PBE+D3 gives InAl2Cu3O6 (space group C2/m, #12) (remark: doubtful: it includes the strain energy of another functional's geometry) a mixing energy relative to CuInO2 and CuAlO2 in the R-3m structure of 43.81 meV atom⁻¹.